[SevenNet-l3i5 (machine-learned potential)] ScYN2 (P4/mmm), on the lattice of ScInN2 (remark: without LO-TO splitting): highest zone-center phonon = 531 cm-1
[PET-OMAD-S (machine-learned potential)] rhombohedral YAlN2 (R3m) (remark: without LO-TO splitting): highest zone-center phonon = 703 cm-1
[GFN1-xTB (tight binding)] Ge3Si (P-6m2), -1.5% uniaxial strain along [0001] (remark: without LO-TO splitting): highest zone-center phonon = 329 cm-1
[PBEsol] rhombohedral ScInN2 (R-3m), -1.5% uniaxial strain along [0001] (remark: without LO-TO splitting): highest zone-center phonon = 586 cm-1